Calculated properties

ZrWSn2Se6S2 in #12 by AM05 => electronic density of states near the Fermi level (within about 0.4 eV) 0.467 states/eV per atom
VFe in Pm-3m by DFT (PBEsol) => electronic density of states near the Fermi level (within about 0.4 eV) 1.306 states/eV per atom, spin polarization near the Fermi level 48.10 %, ω_max(Γ) of the simulation cell 304.9 1/cm, maximum local spin moment 0.953 Bohr magnetons; vs lab value: ordered moment 1.14 μB (CsCl type, ordered, for Fe, approximate, derived from sublattice moments of 80% ordered sample)
Co4NbV3 in #139 by HSE06 hybrid DFT => electronic density of states near the Fermi level (within about 0.4 eV) 0.855 states/eV per atom, ω_max(Γ) of the simulation cell 327.9 1/cm, formation energy referenced to the P4/mmm phases of CoV and CoNb 32.58 meV/atom
SrNiGe3 in #42 by HSE06 hybrid DFT => electronic density of states near the Fermi level (within about 0.4 eV) 0.270 states/eV per atom
Cu3PtCd8 in #221 by DFT (PBEsol) => electronic density of states near the Fermi level (within about 0.4 eV) 0.398 states/eV per atom, Voigt–Reuss–Hill shear modulus 9.28 GPa, Hill Young's modulus EH 26.78 GPa, ω_max(Γ) of the simulation cell 176.7 1/cm, formation energy referenced to the Fm-3m phases of PtCd2 and CuCd2 7.642 meV/atom, Poisson's ratio (Hill) 0.442
In2BiO2 in #69 by r2SCAN meta-GGA => electronic density of states near the Fermi level (within about 0.4 eV) 0.293 states/eV per atom, ω_max(Γ) of the simulation cell 606.4 1/cm
L10 IrMn in P4/mmm, +1.5% uniaxial strain along [001] by DFT-LDA => electronic density of states near the Fermi level (within about 0.4 eV) 1.104 states/eV per atom, maximum local spin moment 2.213 Bohr magnetons
Sr3Ga2Se6 in #139 by SCAN+rVV10 => electronic density of states near the Fermi level (within about 0.4 eV) 0.201 states/eV per atom
Hf8AlPb3 in #89 by DFT-LDA => electronic density of states near the Fermi level (within about 0.4 eV) 0.612 states/eV per atom
Ti4SnGeAs2Te4 in #121, at a pressure of 1.5 GPa by BEEF-vdW => electronic density of states near the Fermi level (within about 0.4 eV) 0.599 states/eV per atom
SrMg5Pd2 in Immm by HSE06 hybrid DFT => electronic density of states near the Fermi level (within about 0.4 eV) 0.412 states/eV per atom
TaV in #129, SL with (m, n) = (2, 2) by r2SCAN meta-GGA => electronic density of states near the Fermi level (within about 0.4 eV) 1.404 states/eV per atom, ħω_p (directional average) 6.966 eV, Drude plasma frequency for light polarized in the basal plane 7.231 eV, c-axis Drude plasma frequency 6.404 eV, orientationally averaged ρλ figure of merit 4.671 10⁻¹⁶ Ω m², ab-plane ρ × λ 4.339 10⁻¹⁶ Ω m²